Simulation summary

1. vacancy-compensated Hf-doped zinc-blende Al0.67Sc0.33N (Hf on 18.8% and vacancies on 6.25% of cation sites), fully relaxed, single Al20Sc16Hf9N48 SQS: r2SCAN+rVV10 (remark: the same calculation in HSE06 missed its lab check) computed band gap (counting any defect levels) 1.7 eV
2. reaction Ru(acac)2(CO)2* → Ru(CH3C(O)CHC(CH2)O)(acac)(CO)2* + H* on Ru(0001) precovered with 7.5 H per nm², 1.59 nm² cell, acac: acetylacetonate: r2SCAN+rVV10//rev-vdW-DF2 (remark: the same calculation in rev-vdW-DF2 missed its lab check on clean surfaces' barriers; any barrier to entering the layer is left out) energy of the transition state relative to the gas-phase reactant -3.19 eV
3. Ta6Ga5 [P63/mmc], DFT-r2SCAN optimised crystal structure: LAK ballistic conductance per area (across the (0001) plane) 0.376 ×10¹⁵ S/m², ballistic conductance per area (across the (10-10) plane) 0.328 ×10¹⁵ S/m², ballistic conductance per area (across the (11-20) plane) 0.327 ×10¹⁵ S/m², ballistic conductance per area (across the (10-11) plane) 0.371 ×10¹⁵ S/m²
4. gas-phase reaction Ir(acac)(cod) + H2 → IrH(cod) + Hacac, acac: acetylacetonato, cod: 1,5-cyclooctadiene: r2SCAN-D4//PBE0-D3(BJ) (remark: not checked against measurements) reaction enthalpy at 298 K 194.2 kJ/mol
5. reaction AlCl2(NCO)⁺(g) → AlCl2(g) + NCO⁺(g): ωB97M-V//ωB97X-D3(BJ) (remark: not checked against measurements) dissociation energy at 0 K 5.89 eV
6. BN [F-43m], stretched along [100], otherwise unconstrained: DFT-r2SCAN transverse strain (perpendicular to the load and to [010], at 1% tensile strain) -0.2 %, transverse strain (perpendicular to the load and to [010], at 2.5% tensile strain) -0.4 %, transverse strain (perpendicular to the load and to [010], at 5% tensile strain) -0.7 %, transverse strain (perpendicular to the load and to [010], at 7.5% tensile strain) -0.9 %, transverse strain (perpendicular to the load and to [010], at 10% tensile strain) -1.1 %, transverse strain (perpendicular to the load and to [010], at 12.5% tensile strain) -1.2 %
7. wurtzite CdSe [P63mc], Zn at the Cd position, each chemical potential set to the energy per atom of the pure element: DFT-HSE06 (remark: not checked against measurements) formation energy with Fermi level in mid gap -0.23 eV, most stable charge with Fermi level in mid gap 0.00 e, formation energy with Fermi level at valence band top (charge 0) -0.23 eV
8. pair of neutral V and Mn atoms in vacuum, most stable electronic state found, E = 0 for the dissociated atoms: scalar-relativistic Hartree-Fock (remark: not checked against measurements) interaction energy (0.2 Å apart) 10708.2 eV, interaction energy (0.25 Å apart) 6566.5 eV, interaction energy (0.3 Å apart) 4199.6 eV, interaction energy (0.35 Å apart) 2816.4 eV, interaction energy (0.4 Å apart) 1978.8 eV, interaction energy (0.45 Å apart) 1445.7 eV